DFT results

uncovered (111) face of rhodium, surface Rh atom (bonded to 9 Rh, and to Ta of the adsorbate; 0.2 Å above the adsorbate-free surface's top heavy atom) beside reacted Ta(NMe2)5 (split into C8H24N4Ta (on Rh) and C2H6N (on Rh)), adsorbate coverage of 1.01 per nm² / RPBE ΔSCF on r2SCAN+rVV10 geometries (remark: its lab check passed, but had no case like this; other products may be lower) / EB(Rh 3d5/2) (EF = 0, calibrated to one experimental line) 307.10 eV / Rh 3d5/2 CLS relative to the substrate component -0.12 eV